Relaxed structures from a DFT study of interstitial Zn near the interface of amorphous Al2O3 on amorphous InGaZn4O7

They can include metastable forms and reference structures, such as a clean host or a free molecule. Learned potentials proposed many of the starting structures, and made any amorphous part.

A periodic cell (Al52Ga11In11O155Zn45, charge +2), relaxed in r2SCAN:
274
Lattice="11 0 0 0 11 0 0 0 25.5228" pbc="T T T"
Zn 3.515 4.406 0.021
Zn 0.532 1.352 0.143
O 5.514 3.96 0.152
O 8.496 7.661 0.181
Ga 6.644 0.479 0.447
Al 10.654 4.578 0.37
Zn 2.206 6.962 0.431
Zn 10.471 7.863 0.391
Zn 5.068 8.601 0.378
In 7.419 5.725 0.566
O 6.989 9.704 0.593
O 3.197 8.839 0.788
Zn 8.556 2.384 1.367
O 2.958 5.558 1.476
O 5.987 7.135 1.452
O 3.883 1.865 1.628
O 10.372 1.636 1.772
O 6.8 1.381 2.059
O 7.69 4.052 2.059
O 0.885 7.596 2.126
In 7.744 8.384 2.101
In 5.588 3.188 2.217
O 10.799 4.486 2.174
Zn 4.445 6.434 2.424
Zn 2.375 8.919 2.605
Zn 10.65 10.941 2.609
Zn 1.331 5.692 2.656
O 8.843 6.714 2.767
O 9.481 9.463 2.911
Ga 3.02 0.991 3.004
O 1.595 10.706 2.957
Zn 0.3 2.776 3.182
O 4.865 4.844 3.438
Zn 10.451 7.749 3.508
Zn 6.122 0.358 3.55
In 8.983 4.834 3.631
O 3.71 7.814 3.626
O 6.904 9.45 3.657
O 4.243 10.76 3.674
O 2.098 2.395 3.832
O 5.032 2.289 4.162
Zn 5.178 8.829 4.329
O 1.859 5.435 4.549
Ga 8.622 10.194 4.5
O 10.227 0.313 4.706
O 10.23 3.396 4.759
In 3.349 3.821 4.768
Zn 5.899 5.495 4.949
O 0.854 8.439 4.863
Zn 0.997 10.429 4.923
O 7.44 0.562 5.116
O 7.52 4.37 5.144
Zn 2.516 7.269 5.109
O 9.768 6.323 5.286
Zn 4.199 0.285 5.585
In 6.382 2.592 5.702
O 6.51 7.099 5.761
Zn 9.604 1.732 5.918
O 8.964 8.982 5.857
In 0.286 4.824 5.997
Ga 8.281 7.266 6.034
O 2.36 0.087 6.139
O 5.176 9.631 6.071
O 4.85 4.288 6.192
O 1.916 3.565 6.679
In 10.837 8.112 6.681
O 3.356 7.719 6.799
Zn 6.675 10.72 6.785
O 5.299 1.267 6.917
Zn 1.658 1.619 7
O 8.044 2.315 7.047
Zn 8.213 4.35 6.973
Zn 5.367 8.111 7.225
O 0.831 6.348 7.42
Zn 2.817 9.546 7.432
O 10.8 1.442 7.549
O 9.932 4.437 7.737
O 9.015 7.267 7.827
Zn 4.985 5.062 7.92
O 0.921 9.319 7.882
Zn 2.533 6.786 8.259
O 6.83 4.361 8.416
O 6.735 9.674 8.395
Ga 2.231 3.789 8.52
Zn 4.34 1.082 8.561
O 5.533 6.823 8.649
Zn 0.127 10.855 8.638
O 2.706 2.023 8.8
Zn 7.107 2.411 8.752
Zn 10.263 2.822 8.793
Zn 10.369 5.995 8.784
O 3.911 10.221 8.925
O 3.366 5.086 9.072
In 8.303 8.679 9.246
Zn 7.035 5.802 9.582
O 0.803 3.692 9.701
O 9.55 10.272 9.681
O 5.808 1.506 9.865
O 8.732 2.285 10.046
O 2.707 7.645 9.984
Zn 5.747 10.238 10.084
O 1.171 0.075 10.287
Zn 4.779 7.416 10.284
O 10.649 6.966 10.372
O 7.664 7.221 10.564
In 2.84 9.766 10.716
Ga 8.65 0.519 10.787
In 2.078 1.857 10.922
Ga 1.288 7.264 11.101
O 6.596 3.968 11.326
Zn 3.515 5.097 11.29
O 4.765 9.012 11.341
O 7.269 10.472 11.289
Ga 5.386 2.475 11.374
O 3.716 3.215 11.449
Ga 8.361 3.518 11.437
Zn 10.808 10.047 11.431
Zn 0.439 4.458 11.482
O 9.542 4.869 11.691
O 3.496 0.483 11.779
Zn 9.135 7.015 11.789
O 4.962 6.219 11.908
O 1.261 8.867 11.985
O 9.861 0.567 12.137
O 1.792 5.765 12.104
O 0.773 2.729 12.312
O 9.486 8.771 12.608
Zn 6.451 5.396 12.811
O 8.403 2.524 12.991
Zn 4.8 7.915 13.013
Zn 7.776 9.661 12.996
O 5.635 1.651 13.1
Ga 10.228 2.032 13.239
Al 4.128 0.549 13.399
O 8.054 6.288 13.563
Zn 0.084 8.62 13.68
Zn 9.679 5.316 13.786
O 3.042 7.55 13.865
Zn 4.33 3.272 14.122
Al 2.045 6.079 14.052
O 6.431 8.388 14.07
Ga 7.038 2.385 14.214
Zn 1.647 2.631 14.191
O 2.746 4.418 14.237
O 0.218 6.683 14.162
O 6.198 4.104 14.323
O 4.266 9.986 14.302
O 3.264 1.64 14.378
O 10.406 3.719 14.395
O 0.224 1.247 14.496
O 7.231 10.727 14.579
O 1.279 9.642 14.831
Al 2.898 8.928 14.949
Al 7.614 7.346 14.968
Al 5.829 9.81 15.246
Al 0.377 10.974 15.606
O 7.785 1.905 15.822
O 9.129 7.79 15.816
O 1.779 6.017 15.941
Al 8.141 0.196 16.006
O 4.322 5.707 15.996
Al 0.138 6.745 16.017
O 9.709 10.402 15.956
Al 10.736 3.764 16.111
Al 2.936 4.457 16.15
Al 5.89 4.807 16.072
O 1.475 3.251 16.243
O 4.626 3.266 16.17
O 6.793 6.41 16.177
O 5.342 0.169 16.545
O 10.106 5.414 16.567
O 3.213 8.42 16.593
O 6.453 8.929 16.67
O 7.389 4.184 16.992
Al 9.737 8.957 16.989
O 0.887 0.52 17.114
Al 4.838 1.79 17.116
O 0.351 8.211 17.055
O 9.835 2.87 17.261
Al 3.528 6.501 17.419
Al 1.606 1.996 17.539
Al 7.941 2.554 17.569
Al 8.578 5.357 17.557
O 7.742 0.031 17.745
Al 6.43 7.467 17.772
Al 1.938 8.661 17.831
O 3.279 1.535 17.928
O 3.041 4.74 17.921
Al 6.088 10.258 17.978
O 6.16 2.342 18.221
O 5.049 6.527 18.41
O 7.797 6.612 18.537
O 2.431 7.204 18.625
O 9.467 9.426 18.676
O 1.085 2.945 18.927
O 2.232 10.035 18.851
O 5.937 8.814 19.037
O 8.772 1.911 19.126
Al 10.193 3.07 19.118
O 9.175 4.58 19.107
O 5.087 0.139 19.322
Al 8.937 0.145 19.259
Al 3.324 0.356 19.26
Al 2.495 4.192 19.484
Al 5.73 3.094 19.74
O 3.925 3.096 20.091
O 6.453 4.689 20.061
O 1.115 5.302 20.064
Al 5.185 5.924 20.067
O 0.718 8.41 20.144
Al 9.992 8.507 20.076
Al 8.173 5.625 20.155
O 10.667 0.246 20.267
Al 2.004 6.966 20.33
Al 1.181 10.14 20.424
O 9.314 7 20.471
Al 5.009 8.645 20.547
O 3.557 5.574 20.618
O 7.745 10.784 20.566
O 2.435 0.429 20.803
Al 6.096 0.336 20.863
O 10.516 3.026 20.953
O 3.287 8.334 20.977
O 5.877 2.055 21.164
O 5.842 7.164 21.161
Al 0.552 4.366 21.418
Al 10.726 1.423 21.674
O 9.526 9.18 21.67
O 5.283 9.972 21.654
Al 4.206 2.61 21.837
O 2.171 3.755 22.029
O 8.376 5.533 22.028
O 1.811 6.639 22.139
Al 9.021 7.28 22.2
Al 8.383 10.455 22.244
O 0.94 10.058 22.38
O 9.219 1.102 22.527
Al 3.267 5.333 22.488
Al 2.323 0.309 22.6
O 3.934 1.134 22.794
O 4.68 4.07 22.783
Al 2.954 8.059 22.751
O 6.819 0.299 23.006
O 1.038 1.616 22.95
O 10.786 4.793 22.977
Al 5.951 7.221 23.043
O 7.615 7.934 22.989
O 4.196 6.818 23.139
Al 8.956 4.555 23.335
O 10.417 7.474 23.307
O 7.531 3.369 23.378
Al 10.595 9.298 23.38
Al 5.047 10.541 23.379
Al 7.877 1.652 23.526
O 3.247 9.818 23.49
Al 0.818 6.346 23.673
Al 1.618 3.278 23.759
Al 6.007 4.202 23.936
O 8.94 9.918 23.925
O 2.262 5.093 24.079
O 6.505 5.863 24.138
O 5.742 8.841 24.103
O 1.935 7.836 24.252
Al 7.67 8.851 24.557
O 3.017 2.75 24.721
Al 2.099 9.543 25.005
O 5.028 0.387 25.072
O 0.399 3.187 25.12
O 9.045 4.698 25.132
O 0.271 9.502 25.11
O 8.007 1.482 25.256
O 2.134 0.312 25.442
O 0.327 6.134 25.45
Al 3.585 1.331 25.491

A periodic cell (Al52Ga11In11O155Zn45), relaxed in r2SCAN:
274
Lattice="11 0 0 0 11 0 0 0 25.5228" pbc="T T T"
Zn 3.491 4.385 0.031
O 5.451 3.883 0.134
Zn 0.515 1.337 0.169
O 8.525 7.711 0.151
Al 10.652 4.565 0.36
Zn 5.055 8.582 0.387
Ga 6.604 0.469 0.454
Zn 2.186 6.981 0.463
Zn 10.48 7.861 0.461
O 6.981 9.702 0.581
In 7.505 5.758 0.65
O 3.179 8.852 0.791
Zn 8.539 2.308 1.396
O 5.971 7.151 1.438
O 2.951 5.558 1.464
O 3.844 1.844 1.618
O 10.353 1.565 1.768
O 7.663 3.963 2.025
O 6.765 1.326 2.072
O 0.873 7.586 2.133
In 7.747 8.384 2.094
In 5.573 3.159 2.214
O 10.815 4.445 2.15
Zn 4.452 6.415 2.428
O 8.718 6.554 2.537
Zn 10.637 10.875 2.637
Zn 1.333 5.658 2.656
Zn 2.428 8.93 2.654
O 1.586 10.697 2.95
Ga 3.02 0.99 3.034
O 9.5 9.36 2.973
Zn 0.284 2.734 3.176
O 4.845 4.812 3.418
Zn 6.083 0.305 3.575
In 8.953 4.771 3.583
Zn 10.473 7.68 3.55
O 3.749 7.799 3.644
O 6.937 9.435 3.664
O 4.207 10.72 3.679
O 2.071 2.376 3.853
O 4.986 2.267 4.149
Zn 5.305 8.661 4.417
O 1.867 5.441 4.541
Ga 8.609 10.163 4.554
O 10.206 0.28 4.716
O 10.21 3.371 4.737
In 3.347 3.804 4.782
Zn 5.874 5.458 4.942
O 0.895 8.456 4.877
Zn 1.002 10.438 4.929
O 7.414 0.55 5.116
O 7.494 4.334 5.093
O 9.762 6.417 5.133
Zn 2.535 7.266 5.116
Zn 4.175 0.198 5.597
O 6.455 7.149 5.593
In 6.337 2.562 5.7
Zn 9.59 1.721 5.918
In 0.284 4.831 5.941
Ga 8.233 7.251 5.982
O 8.929 8.985 5.978
O 5.241 9.623 6.088
O 2.334 0.09 6.181
O 4.855 4.282 6.217
O 1.925 3.586 6.691
In 10.851 8.109 6.669
O 3.319 7.763 6.821
Zn 6.676 10.773 6.835
O 5.226 1.262 6.917
Zn 8.188 4.288 6.902
Zn 1.643 1.665 6.972
O 8.018 2.26 7.054
Zn 5.293 8.118 7.231
O 0.834 6.358 7.4
Zn 2.745 9.564 7.494
O 10.802 1.459 7.566
O 9.914 4.439 7.606
O 8.772 7.079 7.834
O 0.854 9.324 7.933
Zn 5.024 5.01 7.992
Zn 2.562 6.804 8.3
O 6.872 4.347 8.41
Ga 2.178 3.853 8.537
O 6.807 9.824 8.486
Zn 4.259 1.133 8.557
O 5.589 6.832 8.582
Zn 10.222 2.868 8.747
Zn 0.165 10.912 8.688
Zn 7.103 2.41 8.775
Zn 10.512 5.851 8.823
O 2.627 2.1 8.915
O 3.898 10.257 8.929
Zn 7.412 6.045 9.037
O 3.388 5.086 9.109
In 8.421 8.758 9.138
O 0.649 4.041 9.579
O 9.585 10.336 9.755
O 5.742 1.55 9.862
O 2.616 7.634 10.014
O 8.749 2.318 10.068
Zn 5.767 10.335 10.118
O 1.234 0.047 10.337
O 10.54 7.053 10.315
Zn 5.444 7.409 10.41
O 7.57 7.333 10.473
In 2.896 9.662 10.714
Ga 8.654 0.567 10.841
In 2.174 1.792 11.019
Ga 1.186 7.278 11.089
Zn 3.521 5.189 11.203
O 4.848 8.984 11.327
Ga 5.387 2.486 11.403
Ga 8.358 3.573 11.428
O 6.584 3.932 11.405
O 7.218 10.646 11.404
Zn 0.451 4.46 11.488
Zn 10.838 10.075 11.452
O 3.727 3.264 11.591
O 9.545 4.923 11.703
Zn 9.033 7.059 11.733
O 3.575 0.411 11.795
O 4.976 6.231 11.958
O 1.231 8.854 12.036
O 1.757 5.796 12.123
O 9.864 0.559 12.203
O 0.77 2.721 12.268
O 9.436 8.764 12.64
Zn 6.452 5.372 12.817
O 8.427 2.582 13.013
Zn 4.76 7.919 13.021
Zn 7.761 9.696 13.007
O 5.635 1.66 13.154
Ga 10.23 2.055 13.24
Al 4.146 0.551 13.429
O 8.036 6.297 13.569
Zn 0.048 8.629 13.689
Zn 9.696 5.366 13.752
O 3.028 7.567 13.9
Zn 4.302 3.298 14.036
Al 2.032 6.098 14.047
O 6.396 8.391 14.095
Ga 7.045 2.412 14.214
Zn 1.627 2.683 14.193
O 0.22 6.707 14.214
O 3.224 1.656 14.338
O 6.187 4.111 14.349
O 2.726 4.441 14.262
O 4.247 9.998 14.338
O 10.459 3.779 14.385
O 0.208 1.309 14.538
O 7.215 10.716 14.618
O 1.255 9.668 14.846
Al 7.593 7.353 14.964
Al 2.872 8.951 14.967
Al 5.81 9.801 15.264
Al 0.368 0.007 15.614
O 7.783 1.914 15.829
O 9.078 7.826 15.837
Al 8.128 0.206 16.019
O 4.326 5.715 16.014
O 1.804 6.036 15.985
O 9.705 10.43 15.973
Al 10.738 3.79 16.11
Al 5.882 4.811 16.067
Al 0.166 6.745 16.052
O 4.59 3.265 16.155
Al 2.956 4.446 16.159
O 6.802 6.411 16.198
O 1.472 3.269 16.265
O 5.321 0.179 16.563
O 10.1 5.438 16.588
O 3.19 8.442 16.61
O 6.39 8.928 16.698
O 7.376 4.192 16.993
Al 9.724 8.973 16.988
O 0.881 0.533 17.13
Al 4.821 1.802 17.113
O 0.335 8.222 17.07
O 9.832 2.891 17.253
Al 3.494 6.504 17.416
Al 8.548 5.388 17.547
Al 1.598 2.011 17.551
Al 7.936 2.573 17.563
O 7.724 0.018 17.752
Al 6.404 7.474 17.787
Al 1.922 8.672 17.848
O 3.269 1.544 17.942
O 3.046 4.734 17.939
Al 6.064 10.264 17.995
O 6.149 2.352 18.215
O 5.017 6.55 18.425
O 7.769 6.621 18.558
O 2.405 7.206 18.631
O 9.461 9.431 18.68
O 1.074 2.952 18.941
O 2.221 10.045 18.865
O 8.767 1.914 19.108
Al 10.181 3.086 19.11
O 9.148 4.586 19.095
O 5.937 8.823 19.066
Al 8.923 0.147 19.255
O 5.076 0.152 19.342
Al 3.314 0.366 19.277
Al 2.49 4.198 19.506
Al 5.718 3.09 19.738
O 3.918 3.087 20.104
O 6.435 4.688 20.052
O 1.097 5.313 20.061
Al 5.168 5.922 20.071
O 0.709 8.419 20.148
Al 9.982 8.504 20.074
Al 8.156 5.628 20.156
O 10.651 0.257 20.268
Al 1.992 6.97 20.337
Al 1.162 10.151 20.437
O 9.32 6.99 20.468
O 3.542 5.566 20.62
Al 5.006 8.631 20.563
O 7.735 10.794 20.561
O 2.418 0.43 20.814
Al 6.089 0.336 20.893
O 10.489 3.043 20.943
O 3.283 8.32 20.98
O 5.883 2.063 21.166
O 5.835 7.148 21.174
Al 0.529 4.38 21.416
Al 10.706 1.441 21.667
O 9.505 9.18 21.655
O 5.271 9.963 21.658
Al 4.22 2.61 21.85
O 2.149 3.765 22.013
O 8.35 5.54 22.023
O 1.803 6.638 22.142
Al 9.012 7.284 22.196
Al 8.383 10.468 22.235
O 0.919 10.062 22.385
O 9.198 1.121 22.518
Al 3.254 5.323 22.498
Al 2.305 0.313 22.615
O 3.93 1.126 22.78
O 4.678 4.075 22.787
Al 2.951 8.047 22.759
O 1.022 1.627 22.922
O 6.803 0.303 22.979
O 10.761 4.803 22.968
O 7.606 7.934 22.99
O 4.191 6.804 23.144
Al 5.951 7.202 23.072
Al 8.927 4.568 23.341
O 10.416 7.477 23.285
O 7.513 3.374 23.381
Al 10.585 9.292 23.396
Al 5.029 10.521 23.383
Al 7.855 1.657 23.529
O 3.235 9.805 23.477
Al 1.597 3.272 23.749
Al 0.807 6.346 23.682
O 8.933 9.934 23.906
Al 5.993 4.207 23.978
O 2.241 5.08 24.071
O 5.726 8.836 24.099
O 6.513 5.862 24.186
O 1.932 7.827 24.255
Al 7.669 8.863 24.554
O 2.995 2.738 24.694
Al 2.086 9.536 25.005
O 5.002 0.374 25.058
O 0.378 3.167 25.101
O 9.048 4.706 25.122
O 0.261 9.489 25.112
O 7.97 1.463 25.251
O 2.114 0.314 25.37
O 0.317 6.13 25.446
Al 3.564 1.329 25.483

A periodic cell (Al52Ga11In11O155Zn45, charge +1, net moment 1 μB), relaxed in r2SCAN:
274
Lattice="11 0 0 0 11 0 0 0 25.5228" pbc="T T T"
Zn 3.524 4.414 0.015
O 5.542 3.959 0.127
O 8.441 7.628 0.139
Zn 0.535 1.373 0.166
Zn 10.378 7.841 0.181
Al 10.654 4.582 0.386
Zn 5.089 8.59 0.401
Ga 6.627 0.46 0.465
In 7.368 5.665 0.548
Zn 2.173 7.031 0.528
O 6.983 9.685 0.595
O 3.237 8.901 0.794
Zn 8.536 2.355 1.401
O 2.987 5.557 1.449
O 6.004 7.105 1.449
O 3.861 1.865 1.612
O 10.361 1.633 1.765
O 6.776 1.335 2.084
O 7.689 4.039 2.054
In 7.772 8.338 2.096
In 5.577 3.147 2.219
O 10.836 4.479 2.179
O 1.111 7.586 2.185
Zn 4.456 6.415 2.439
Zn 10.66 10.928 2.583
Zn 1.396 5.657 2.693
O 8.96 6.713 2.742
Zn 2.59 9.005 2.689
O 9.503 9.449 2.885
O 1.598 10.734 2.926
Ga 3.037 1.026 3.041
Zn 0.293 2.762 3.19
O 4.838 4.785 3.398
Zn 10.566 7.785 3.353
Zn 6.066 0.248 3.558
In 9.008 4.832 3.623
O 6.951 9.419 3.647
O 3.844 7.792 3.69
O 4.178 10.71 3.661
O 2.078 2.4 3.855
O 4.98 2.253 4.144
Ga 8.621 10.16 4.498
O 1.887 5.435 4.592
Zn 5.451 8.488 4.551
O 10.204 0.289 4.7
O 10.241 3.385 4.774
In 3.356 3.797 4.796
O 0.886 8.451 4.806
Zn 5.926 5.358 4.891
Zn 0.982 10.441 4.87
O 7.435 0.548 5.086
O 7.545 4.249 5.094
Zn 2.568 7.279 5.1
O 9.761 6.316 5.365
O 6.538 7.037 5.437
Zn 4.179 0.066 5.601
In 6.344 2.514 5.69
Zn 9.589 1.71 5.914
O 8.912 8.969 5.926
In 0.307 4.795 6.018
Ga 8.216 7.242 5.998
O 2.31 0.051 6.146
O 5.333 9.582 6.109
O 4.873 4.262 6.207
In 10.822 8.027 6.54
O 1.95 3.556 6.704
O 3.242 7.821 6.838
Zn 6.744 10.773 6.816
O 5.237 1.199 6.879
Zn 8.245 4.246 6.909
Zn 1.671 1.624 6.985
O 8.007 2.227 7.073
O 0.811 6.343 7.444
O 10.807 1.474 7.541
Zn 2.485 9.544 7.468
O 9.929 4.424 7.75
Zn 5.052 8.555 7.689
Zn 5.031 5.128 7.909
O 8.72 7.12 7.878
O 0.633 9.282 7.897
Zn 2.547 6.778 8.29
O 6.867 4.387 8.37
Zn 4.336 0.965 8.535
Ga 2.292 3.759 8.54
O 6.749 9.861 8.54
O 5.55 6.922 8.585
Zn 0.072 10.915 8.65
O 2.743 1.984 8.811
Zn 7.096 2.45 8.79
Zn 10.281 2.835 8.817
Zn 10.368 6.002 8.777
O 3.88 10.062 8.784
Zn 7.351 6.071 9.049
O 3.405 5.088 9.071
In 8.38 8.786 9.171
O 0.848 3.675 9.715
O 9.538 10.361 9.77
O 5.762 1.512 9.869
O 2.609 7.625 10.004
O 8.741 2.33 10.075
O 1.237 0.027 10.241
O 10.531 7.05 10.342
Zn 5.839 10.39 10.269
Zn 5.431 7.391 10.449
O 7.557 7.343 10.492
In 2.899 9.662 10.674
Ga 8.68 0.609 10.899
In 2.099 1.829 10.923
Ga 1.19 7.276 11.092
Zn 3.514 5.189 11.195
O 4.853 9.013 11.317
Ga 5.349 2.499 11.378
Ga 8.342 3.576 11.442
O 6.568 3.937 11.385
Zn 10.86 10.076 11.423
O 3.688 3.262 11.476
Zn 0.454 4.437 11.49
O 7.268 10.689 11.506
O 3.541 0.433 11.735
O 9.551 4.907 11.691
Zn 9.022 7.062 11.755
O 4.959 6.238 11.98
O 1.249 8.867 12.014
O 1.753 5.79 12.109
O 9.955 0.586 12.187
O 0.793 2.718 12.326
O 9.462 8.774 12.631
Zn 6.432 5.358 12.832
O 8.41 2.528 12.985
Zn 4.763 7.942 13.039
O 5.601 1.674 13.123
Zn 7.809 9.689 13.069
Ga 10.235 2.077 13.268
Al 4.119 0.546 13.38
O 8.029 6.308 13.55
Zn 0.072 8.638 13.683
Zn 9.695 5.385 13.752
O 3.021 7.575 13.886
Al 2.039 6.093 14.043
Zn 4.313 3.268 14.092
O 6.412 8.411 14.088
Ga 7.038 2.378 14.205
Zn 1.643 2.659 14.197
O 2.739 4.433 14.25
O 0.222 6.709 14.198
O 3.227 1.628 14.342
O 4.252 9.996 14.305
O 10.402 3.782 14.386
O 6.201 4.095 14.352
O 0.175 1.337 14.597
O 7.211 10.751 14.621
O 1.259 9.687 14.837
Al 7.594 7.356 14.963
Al 2.871 8.959 14.958
Al 5.809 9.823 15.261
Al 0.36 0.007 15.631
O 7.783 1.925 15.832
O 9.088 7.814 15.826
Al 8.133 0.218 16.03
O 4.324 5.712 16.003
O 1.803 6.036 15.965
Al 0.164 6.746 16.042
O 9.698 10.419 15.974
Al 10.725 3.776 16.104
Al 5.886 4.813 16.072
O 4.591 3.264 16.16
Al 2.944 4.455 16.154
O 6.787 6.419 16.181
O 1.466 3.269 16.258
O 5.316 0.179 16.559
O 10.11 5.432 16.587
O 3.193 8.448 16.598
O 6.415 8.939 16.685
O 7.38 4.204 17.006
Al 9.721 8.964 16.989
Al 4.82 1.802 17.118
O 0.339 8.224 17.061
O 0.874 0.527 17.15
O 9.826 2.892 17.265
Al 3.502 6.507 17.41
Al 1.591 2.013 17.551
Al 7.932 2.577 17.57
Al 8.572 5.379 17.559
O 7.723 0.035 17.76
Al 6.414 7.477 17.774
Al 1.927 8.677 17.841
O 3.265 1.548 17.937
O 3.039 4.744 17.929
Al 6.068 10.267 17.988
O 6.147 2.357 18.216
O 5.029 6.544 18.409
O 7.783 6.626 18.546
O 2.415 7.212 18.625
O 9.458 9.436 18.68
O 1.073 2.96 18.941
O 2.234 10.044 18.864
O 5.93 8.825 19.049
O 8.76 1.923 19.125
Al 10.181 3.086 19.121
O 9.164 4.596 19.111
O 5.079 0.153 19.334
Al 8.926 0.156 19.261
Al 3.318 0.373 19.269
Al 2.488 4.205 19.494
Al 5.722 3.098 19.741
O 3.919 3.098 20.088
O 6.442 4.696 20.059
O 1.103 5.318 20.069
Al 5.171 5.928 20.057
O 0.712 8.425 20.142
Al 9.987 8.52 20.077
Al 8.162 5.639 20.159
O 10.657 0.259 20.266
Al 1.997 6.98 20.334
Al 1.175 10.158 20.426
O 9.309 7.014 20.476
Al 4.999 8.646 20.55
O 3.545 5.579 20.612
O 7.741 10.787 20.57
O 2.426 0.448 20.808
Al 6.092 0.339 20.878
O 10.495 3.039 20.958
O 3.28 8.336 20.98
O 5.873 2.061 21.163
O 5.835 7.162 21.15
Al 0.542 4.374 21.418
Al 10.717 1.434 21.676
O 9.535 9.191 21.676
O 5.278 9.97 21.657
Al 4.195 2.608 21.831
O 2.165 3.759 22.011
O 8.382 5.537 22.027
O 1.804 6.657 22.143
Al 9.023 7.281 22.207
Al 8.372 10.453 22.248
O 0.935 10.074 22.37
O 9.218 1.094 22.538
Al 3.263 5.332 22.483
Al 2.315 0.318 22.611
O 3.932 1.132 22.788
O 4.675 4.069 22.763
Al 2.955 8.058 22.763
O 1.033 1.632 22.939
O 6.813 0.301 22.998
O 10.786 4.808 22.975
Al 5.947 7.217 23.029
O 7.605 7.951 22.959
O 4.195 6.812 23.125
Al 8.96 4.554 23.336
O 10.418 7.486 23.329
O 7.54 3.361 23.364
Al 10.591 9.325 23.359
Al 5.036 10.534 23.382
Al 7.876 1.644 23.541
O 3.24 9.815 23.481
Al 0.846 6.343 23.692
Al 1.62 3.285 23.756
Al 6.007 4.192 23.908
O 8.926 9.911 23.928
O 2.257 5.087 24.062
O 6.508 5.853 24.095
O 5.733 8.832 24.098
O 1.957 7.825 24.28
Al 7.637 8.849 24.545
O 3.033 2.759 24.7
Al 2.105 9.544 25.017
O 5.022 0.386 25.064
O 0.406 3.201 25.117
O 9.049 4.702 25.126
O 0.267 9.496 25.088
O 7.983 1.474 25.269
O 2.117 0.328 25.379
Al 3.576 1.332 25.48
O 0.32 6.144 25.461
